An isolated sheet of ordered MoTe$_{1.5}$S$_{0.5}$ (Cm) (layer count 1) was studied in r²SCAN+rVV10 (remark: doubtful), where its IP equals 5.4 eV.

The (0 1 0) facet of Al5 In1 N6 (C2/m) (thickness t = 8.9 Å) was studied in LDA, where its IP equals 4.7 eV.

The (11$\bar{2}$0) facet of Ca1 Pb1 S2 (R$\bar{3}$m) (thickness t = 4.1 Å) was studied in LDA, where its IP equals 5.2 eV.

Within PBEsol, a (0001)-oriented film of Cd2 P2 Sr1 (≈15-Å-thick layer with the outermost Cd substituted by Mg, indices in the ordered crystal's lattice basis) is found to have an IP of 3.9 eV.

Experimentally, SiO2 (amorphous) has an ionisation energy of 9.4 eV. The (1 1 0) facet of stishovite (silicon(IV) oxide) (P4$_2$/mnm) (thickness t = 6.0 Å) was studied in HSE06, where its IP equals 9.5 eV.

Within HSE06+D3(BJ)-ATM, the (1 1 0) facet of tetragonal silver gallium disulfide (thickness t = 8.2 Å) is found to have an IP of 6.7 eV.

Within LDA, the (11$\bar{2}$0) facet of calcium carbodiimide (CaCN$_2$) (R$\bar{3}$m) (thickness t = 7.4 Å) is found to have an IP of 4.8 eV.

Within PBEsol, an isolated sheet of indium(II) telluride (InTe) (P$\bar{6}$m2) (layer count 1) is found to have an IP of 5.5 eV.

Within PBEsol, an isolated sheet of ordered AlSe$_{0.5}$S$_{0.5}$ (R3m) (2 monolayers) (remark: doubtful) is found to have an IP of 5.8 eV.

The (11-20) surface of PbCdTe2 (R-3m) (4.4 Å film) was studied in PBE, where its IP equals 4.8 eV.

Within LAK, the (0 0 1) facet of elemental silicon (Si) (15.0 Å film with H-terminated surfaces) is found to have an IP of 5.2 eV.

An isolated sheet of Ge1 S1 Se7 Sn3 (Pm) (layer count 1) was studied in PBE0@PBE (remark: doubtful), where its IP equals 6.8 eV.

An isolated sheet of Ga1 Sb3 Se4 Te2 (Cm) (layer count 1) was studied in LDA (remark: doubtful), where its IP equals 4.9 eV.

An isolated sheet of Bi1 Sb1 Se2 Te1 (R3m) (2 monolayers) was studied in PBE+D3(BJ), where its IP equals 5.3 eV.

The (001) surface of monoclinic ZrO2 (P21/c) (5.2 Å film) was studied in r2SCAN, where its IP equals 7.4 eV.

The (11$\bar{2}$0) facet of ordered Ga$_{0.25}$Al$_{0.75}$Sb (R3m) (thickness t = 11.0 Å) was studied in PBE, where its IP equals 4.7 eV.

Measurements on CdSe (wurtzite, P63mc) find an ionisation energy of 6.62 eV ((110) face, photothreshold). Within PBEsol, the (1 1 0) facet of zinc-blende cadmium(II) selenide (F$\bar{4}$3m) (thickness t = 4.3 Å) is found to have an IP of 5.7 eV.

The (0 1 0) facet of La1 O6 Sc2 Y1 (Cm) (thickness t = 6.8 Å) was studied in PBEsol, where its IP equals 4.4 eV.

The (0 1 0) facet of ordered GaAs$_{0.2}$Sb$_{0.8}$ (Cm) (thickness t = 4.3 Å) was studied in r²SCAN+rVV10, where its IP equals 5.1 eV.

The (1 1 0) facet of Cl3 H1 Rb4 (P4/mmm) (thickness t = 16.2 Å) was studied in PBE, where its IP equals 3.9 eV.

Within WC, an isolated sheet of Bi1 Sb3 Se4 Te2 is found to have an IP of 5.8 eV.

The (11$\bar{2}$0) facet of ferroelectric lithium metatantalate (R3c) (thickness t = 10.3 Å) was studied in PBEsol, where its IP equals 6.8 eV.

The (11$\bar{2}$0) facet of N1 Na1 Sn1 (P6$_3$mc) (thickness t = 8.3 Å) was studied in r2SCAN, where its IP equals 3.6 eV.

Within HSE06, a (110) film of AlAs (about 8 Å thick, with Sb for the outermost As) is found to have an IP of 5.2 eV.